rutile-type IrO2(110)/defect chalcopyrite ZnIn2Te4(100); r2SCAN+rVV10; d_min (film–substrate): 1.97 Å; interface dipole barrier: 0.83 eV
body-centered cubic W(100)/rhombohedral Ba3Nb2O8(01-12); r2SCAN+rVV10 (remark: this method failed a lab check: work of separation); work of separation: 1.42 J/m^2
palladium substitution for titanium at the TiSi(010)/Si(110) interface, sheet concentration of 1.59×10¹⁴ atoms/cm²; r2SCAN meta-GGA (remark: another sort of site lies lower; a nearly equal site gives another shift; an idealized interface; this method failed its lab check); Schottky barrier height change for electrons relative to the clean interface: -0.01 eV
V on SiGe(110); r2SCAN meta-GGA; energy per unit interface area: 0.22 J/m^2
tetragonal SnO2(100)/cubic GaAs(110) interface; r2SCAN+rVV10 with HSE06 band edges; VBO (SnO2 − GaAs): -3.18 eV; CBO (SnO2 − GaAs): -1.64 eV
orthorhombic Sr2PdO3(001)/cubic CdS(110) interface; r2SCAN+rVV10 with HSE06 band edges; VBO (Sr2PdO3 − CdS): 0.59 eV; CBO (Sr2PdO3 − CdS): 0.51 eV
α-GaGeTe(0001)/rhombohedral MoS2(0001); r2SCAN+rVV10; work of separation: 0.25 J/m^2; d_min (film–substrate): 3.60 Å; interface dipole barrier: -0.13 eV
rhombohedral Bi2Te2S(0001)/cubic GaP(110); r2SCAN+rVV10; work of separation: 0.28 J/m^2; d_min (film–substrate): 3.24 Å; interface dipole barrier: -0.33 eV
R-3m Cs2O(10-14) on Pnnm RuP2(101); r2SCAN+rVV10; work of separation: 1.66 J/m^2; d_min (film–substrate): 1.64 Å; interface dipole barrier: -4.74 eV
hexagonal YCu5(11-21)/cubic Fe(100); r2SCAN+rVV10; work of separation: 3.27 J/m^2; d_min (film–substrate): 2.38 Å; work function of YCu5 minus that of Fe: 0.12 eV
cubic ZrB12(110)/pyrochlore-type La2Zr2O7(110) interface; r2SCAN+rVV10 with HSE06 band edges (remark: this method failed a lab check: a barrier's change between two metals on one substrate); n-type Schottky barrier height: 2.19 eV; p-type Schottky barrier height: 3.36 eV
6H-SiC(0001) covered by Ti3Pt5; r2SCAN with HSE06 band edges (remark: this method failed its lab check); n-type Schottky barrier height: 1.26 eV; p-type Schottky barrier height: 1.64 eV
CuPd(110)/Sr-ended SrSnO3(010) interface; r2SCAN+rVV10 (remark: this method failed a lab check: a work of adhesion's change between two substrates); work of separation: 1.00 J/m^2; adhesion work (no more than twice the surface energy of the metal): 1.00 J/m^2; wetting angle: 119 degrees
H interstitial at the A-type CoSi2(111)/Si(111) interface, sheet concentration of 1.95×10¹⁴ atoms/cm²; HSE06 hybrid DFT (remark: an idealized interface; the same calculation in r2SCAN failed its lab check); Schottky barrier height change for electrons relative to the clean interface: 0.06 eV
amorphous Si0.8Er0.2O1.9 in contact with GaN; dielectric-dependent PBE0 (remark: a learned potential made the glass; 4f levels left out); calculated insulator bandgap Eg: 8.376 eV
cubic Ca(100)/tetragonal SnO(001); r2SCAN+rVV10; d_min (film–substrate): 3.64 Å; interface dipole barrier: -1.26 eV
F-43m InSb(111)A on R-3m Bi2Te3(0001); r2SCAN+rVV10; work of separation: 0.40 J/m^2; d_min (film–substrate): 3.12 Å
orthorhombic Cu3Sn(001)/PbFCl-type LaSF(001); r2SCAN+rVV10 (remark: this method failed a lab check: work of separation); work of separation: 0.60 J/m^2
orthorhombic Ni2Si(100)/C-type Lu2Si2O7(110); r2SCAN+rVV10 (remark: this method failed a lab check: work of separation); work of separation: 1.40 J/m^2
tetragonal CdZnTe2(001) [zincblende (100)]/tetragonal Ba2SnO4(001) interface; r2SCAN+rVV10 with HSE06 band edges; VBO (CdZnTe2 − Ba2SnO4): 2.22 eV; CBO (CdZnTe2 − Ba2SnO4): -0.67 eV
In0.25Ga0.75P0.3125Sb0.6875/InAs on GaSb(001); HSE06 + spin-orbit coupling; VBO (In0.25Ga0.75P0.3125Sb0.6875 − InAs): 0.463 eV; calculated energy gap of InAs: 0.263 eV
F-43m CdS(110) on P-4m2 HgCdTe2(100) [zincblende (110)]; r2SCAN+rVV10; work of separation: 0.28 J/m^2; d_min (film–substrate): 2.54 Å; interface dipole barrier: 0.55 eV
hexagonal Nb3Te4(10-10)/rhombohedral NaHoS2(10-14); r2SCAN+rVV10 (remark: this method failed a lab check: work of separation); work of separation: 0.72 J/m^2
Mn5Si3-type Ti5Si3(0001)/rhombohedral Bi2Te3(0001); r2SCAN+rVV10 (remark: this method failed a lab check: work of separation); work of separation: 2.12 J/m^2
fcc Cu(100)/tetragonal InGaP2(001) [zincblende (100)]; r2SCAN+rVV10; d_min (film–substrate): 2.28 Å; interface dipole barrier: -0.01 eV
Ru(0001)/4H-structured SiC(10−10) interface; r2SCAN+rVV10 with HSE06 band edges; n-type Schottky barrier height: 1.71 eV
Ir(111)/1L-MoSSe (S side down) contact; r2SCAN+rVV10; work of separation without relaxation: 1.359 J/m^2; interfacial separation d_int: 2.315 Å; work function Φ of the contact: 5.634 eV; vacuum level shift on adding the 2D layer: -1.268 eV
4H-SiC(000-1) covered by BeCo; r2SCAN meta-GGA; energy per unit interface area: 1.09 J/m^2
orthorhombic NiSi(111)/monoclinic Al2Ge2O7(100) interface; r2SCAN+rVV10 with HSE06 band edges (remark: this method failed a lab check: a barrier's change between two metals on one substrate); n-type Schottky barrier height: 2.52 eV; p-type Schottky barrier height: 3.14 eV
SiGe(100) covered by Ti3SiC2; r2SCAN meta-GGA; energy per unit interface area: 1.18 J/m^2
P4/nmm InBi(102) on Pnma Ir3Si4(100); r2SCAN+rVV10; work of separation: 1.74 J/m^2; d_min (film–substrate): 2.74 Å; work function of InBi minus that of Ir3Si4: -0.55 eV
I-42d AgInSe2(101) on P42/ncm AuBr(001); r2SCAN+rVV10 with HSE06 band edges; VBO (AgInSe2 − AuBr): 0.09 eV; CBO (AgInSe2 − AuBr): -1.53 eV